Simulation summary

We ran r2SCAN on an In atom (bonded to 5 O; 3.42 Å from the defect) at an O vacancy holding two H (charge +2; as one H on metal and a hydroxyl; the missing O was bonded to 2 In and 1 Ga; nearest metals Ga at 1.8 Å, In at 2.1 Å, In at 3.0 Å, Ga at 3.7 Å and Ga at 3.7 Å) in InGaZnO4 in the amorphous phase (remark: such values missed their lab check, which had only other elements; a learned potential made the glass) and found that its quadrupole coupling C_Q of ¹¹⁵In is 124 MHz and its field-gradient asymmetry η is 0.39.
We ran PBEsol on the band of the O-H stretch of hydrogen-bonded OH bonded to Si (the lower in wavenumber of 2 such; one mode per cell) at the reacting site after the step O-H* + SiMe2(NMe2)2 → O-SiMe(NMe2)2* + CH4 on α-cristobalite SiO2(101) slab bearing 4.9 single silanols (≡Si-OH) per square nanometer of surface (cell area 1.6 nm²) (remark: not checked against measurements; the product may have lower forms) and found that its infrared intensity (per cell, field normal to the surface) is 1300 km/mol.
When the acid dissociation [BF2(OH)(H2O)] ⇌ [BF2(OH)2]⁻ + H⁺ in water is calculated with ωB97M-V/SMD//B3LYP-D4 with no outer waters and a literature proton hydration energy (remark: this method missed its lab check; the method's mean absolute error on like measurements is 4.1 log units), the pKa at 25 °C is -2.1 and the standard Gibbs energy of reaction at 25 °C is -12.1 kJ/mol.
When near-interface trivalent germanium (two Ge back bonds, one O back bond), SiO2 on Ge(001) (0.6 Å into the Ge from interface 1, total charge 0, reaction: Ge• + H2O → Ge-OH + H) is calculated with HISS (remark: one path at one site in one model; the bonds that change differ from those named; the released atom ends up bonded, not free; an end point may not be fully relaxed; not checked against measurements), the reverse barrier is 0.40 eV.
When gaseous TaI2 is calculated with ωB97M-V//PBE0-D3(BJ) (remark: a ground state's spin is unsure), the ground-state spin multiplicity is 4.
When the gas-phase dissociation GeMe3Cl⁻ (in loosely held pieces) → GeMe3 + Cl⁻ is calculated with ωB97M-V//ωB97X-D3(BJ) (remark: not checked against measurements; the ion is at best metastable; a dipole-bound anion wouldn't show in this basis), the dissociation energy at 0 K is 0.50 eV.
We ran RPBE on rescaled rev-vdW-DF2 geometries on Pd in place of one Mo atom 1.1 Å below the Si-terminated tetragonal MoSi2(112) surface (remark: the same calculation in rev-vdW-DF2 missed its lab check on pure metals; metastable, as a structure with a displaced host atom lies lower) and found that its substitution energy (Pd taken from solid Pd, Mo returned to solid Mo) is 0.83 eV and its segregation energy (from the like site 5.0 Å deep, negative if this site is favored) is -0.86 eV.
When the transfer of one N(CH3)2 group from adsorbed Al(N(CH3)2)2Br to the Al-terminated γ-TiAl(110) surface (leaving adsorbed Al(N(CH3)2)Br) is calculated with rev-vdW-DF2 (remark: this method puts whole depositions too far uphill), the reaction energy (each species adsorbed separately) is 0.09 eV.